Simulation summary

At the PBEsol level, the band of the bend of OH bonded to Mo (mixed with the bend of OH bonded to Si; one mode per cell) at the reacting site after the step O-MoCl4* + H2O → O-MoCl3(OH)* + HCl (earlier: MoCl5 binds at O-H and loses Cl as HCl) on alpha-cristobalite SiO2 (101) surface carrying 4.9 × 10¹⁴ single silanols/cm² (slab model with a cell area of 1.6 nm²) (remark: such values missed their lab check in r2SCAN+rVV10; the product may have lower forms) shows a harm. freq. of 1250 cm⁻¹.
At the PBEsol level, the band of the Ge-C stretch of CH3 bonded to Ge (one mode per cell) at the reacting site after the step SiH3CH3(g) → SiH3* + CH3* (at neighbouring atoms of two dimers in one row (bare Ge and bare Ge)) on Si(001)-(2×1):H surface (termination intact outside the sites involved) (slab model with a cell area of 2.4 nm²) (remark: the product may have lower forms) shows a harm. freq. of 562 cm⁻¹.
At the HSE06 at r2SCAN's lattice level, C on O's site next to C on O's site in beta-Ga2O3 (C2/m) (charge -2, at a 3-fold site of O, Ci but nearly C2h symmetry, local vibrational mode: the highest of 3, shared by the defect's C and C) (remark: its lab check passed, but had no case like this) shows a harm. freq. of 940 cm⁻¹.
At the r2SCAN level, the H_{i}–Vac_{O} center in sapphire (Al2O3) (charge +1, C2 symmetry, local vibrational mode: the 3rd highest of 3) (remark: the H fills the vacancy) shows a harm. freq. of 980 cm⁻¹.
According to r2SCAN, interstitial N next to interstitial N in wurtzite GaN (P63mc) (charge +2, Cs symmetry, local vibrational mode: the 5th highest of 8 found about its light atoms, in a phonon gap) (remark: its lab check passed, but had no case like this; the defect has a further local mode, which wasn't calculated) has a harm. freq. of 497 cm⁻¹ and a harmonic wavenumber ν̃ with both of the defect's nitrogen-14 atoms replaced by nitrogen-15 of 495 cm⁻¹.
According to RPBE at r2SCAN's lattice, the N_{O}–F_{O} center in wurtzite ZnO (charge 0, Cs symmetry, local vibrational mode: the 3rd highest of 4, in a phonon gap) (remark: its lab check passed, but had no case like this) has a harmonic mode frequency ω (72-site supercell, Brillouin zone sampled at one point) of 284 cm⁻¹.
At the r2SCAN+rVV10 level, the band of the symmetric N-H stretch of weakly hydrogen-bonded NH2 bonded to Si (3 modes per cell) at the reacting site before the step N-H* + Hf(OMe)4 → N-Hf(OMe)3* + MeOH on NH2/NH-terminated β-Si3N4(0001) (6.0 NH2 nm⁻², 6.0 NH nm⁻²) (slab model with a cell area of 1.5 nm²) (remark: such values missed their lab check in r2SCAN+rVV10) shows a harmonic vibrational frequency (intensity-weighted average) of 3499 cm⁻¹ and an ω_harm (D in place of H) of 2529 cm⁻¹.
At the r2SCAN+rVV10 level, the band of the umbrella of CH3 bonded to N (mixed with the antisymmetric deformation of CH3 bonded to N; 2 modes per cell) at the reacting site after the step SiMe3(NMe2) → SiMe3* + NMe2* on bare monoclinic HfO2(-111) (1.3 nm² cell) (remark: such values missed their lab check in r2SCAN+rVV10; the product may have lower forms) shows a harmonic vibrational frequency (intensity-weighted average) of 1434 cm⁻¹ and an ω_harm (D in place of H) of 1062 cm⁻¹.
According to HSE06 at r2SCAN's lattice, C_{As} in CuAu-I ordered In0.5Ga0.5As (P-4m2) (In and Ga in alternate (001) planes (the real alloy is mostly random), charge -1, C2v symmetry, local vibrational mode: the highest of 3) has a harmonic mode frequency ω (64-site supercell, Brillouin zone sampled at one point) of 571 cm⁻¹.
At the ωB97X-D3(BJ) level, gaseous PI2⁻ (singlet, anion of: phosphorus diiodide) shows a harmonic wavenumber of normal mode 1 of 3 in order of increasing frequency of 84 cm⁻¹, a harmonic wavenumber of normal mode 2 of 3 in order of increasing frequency of 324 cm⁻¹ and a harmonic wavenumber of normal mode 3 of 3 in order of increasing frequency of 329 cm⁻¹.
At the r2SCAN level, the H_{i}–B_{Al} center in wurtzite AlN (P63mc) (charge -1, Cs symmetry, local vibrational mode: the 3rd highest of 5, a bend or wag of H across its bond to B) shows a harm. freq. of 1471 cm⁻¹, an ω_harm (defect H → D) of 1070 cm⁻¹ and a ν̃_harm (¹⁴N → ¹⁵N at an N 1.64 Å from the defect B) of 1470 cm⁻¹.
According to PBEsol, the H_{i}–Nb_{Mo} center in 2H-MoS2 (P63/mmc) (2H polytype, at the measured lattice, charge 0, Cs symmetry, local vibrational mode: the highest of 3, mainly a stretch of S-H) (remark: the structure may be metastable in r2SCAN) has a harm. freq. of 2304 cm⁻¹.
At the PBEsol level, the band of the bend of SiH bonded to two Ge (the higher in wavenumber of 2 such; one mode per cell) at the reacting site after the step Cl* + H* → HCl(g) (with both atoms from the first of two neighbouring top atoms that aren't dimerised (SiH-Cl and SiH-H); each site atom also has an outer H) on otherwise H-covered Ge(001)-2×1, with its top layer of Si (slab model with a cell area of 2.6 nm²) (remark: the product may have lower forms) shows a harm. freq. of 600 cm⁻¹.
At the ωB97X-D3(BJ) level, gaseous SOI2 (name: diiodooxosulfur) shows a harmonic wavenumber of normal mode 1 of 6 in order of increasing frequency of 91 cm⁻¹, a harmonic wavenumber of normal mode 2 of 6 in order of increasing frequency of 211 cm⁻¹, a harmonic wavenumber of normal mode 3 of 6 in order of increasing frequency of 251 cm⁻¹, a harmonic wavenumber of normal mode 4 of 6 in order of increasing frequency of 392 cm⁻¹, a harmonic wavenumber of normal mode 5 of 6 in order of increasing frequency of 398 cm⁻¹ and a harmonic wavenumber of normal mode 6 of 6 in order of increasing frequency of 1248 cm⁻¹.
According to RPBE at r2SCAN's lattice, the C_{O}–C_{O} center in ordered Hf0.5Zr0.5O2 (Pc) (polar orthorhombic phase, Hf and Zr in alternate (001) planes, charge +2, at a 3-fold site of O, C1 symmetry, local vibrational mode: the only one, mainly a stretch of C-C) (remark: its lab check passed, but had no case like this) has a harm. freq. of 1848 cm⁻¹.
According to HSE06, C on S's site in 2H-WS2 (P63/mmc) (2H polytype, at the measured lattice, charge 0, C3v symmetry, local vibrational mode: the highest of 2, 2-fold degenerate) has a harm. freq. of 670 cm⁻¹.